DFT results

With r2SCAN on HSE06 geometries, we obtain for F on O's site next to a vacancy of O in HfO2 (space group Pca21) (charge 0, spin 1/2, on the O site with 3 Hf at a mean 2.10 Å and the O site with 4 Hf at a mean 2.18 Å, about C1 symmetry, nucleus: Hf with 7 O at 2.03 to 2.26 Å, 5.9 Å from the atom with the most spin) (remark: hardly checked against measurements for such a metal; the electron may be partly the host's own; the orbital term is left out, and may be large; the isotropic part lacks core polarization) an isotropic hyperfine coupling constant of ¹⁷⁷Hf of 9.42 MHz and a ¹⁷⁷Hf dipolar HFC A_dip (A∥ = A_iso + 2A_dip) of 0.39 MHz.